Computed values

With r²SCAN+rVV10, we obtain for SrZn2Bi2 (Fmmm) an interband ε2 (3 eV) of 15 and an interband ε2 (5 eV) of 5.4.
Calculations on La2RhGa10 (I4/mmm) with r²SCAN yield an interband ε2 (0.5 eV) of 99, an interband ε2 (0.75 eV) of 63, an interband ε2 (1 eV) of 34, an interband ε2 (1.25 eV) of 30, an interband ε2 (1.5 eV) of 31 and an interband ε2 (2 eV) of 29.
With r²SCAN, we obtain for ZrPt3Al2 (P63/mmc) an interband ε2 (3 eV) of 13 and an interband ε2 (5 eV) of 11.
With r²SCAN, we obtain for ZrWFe₄ (F4̄3m) an interband ε2 (3 eV) of 17 and an interband ε2 (5 eV) of 9.9.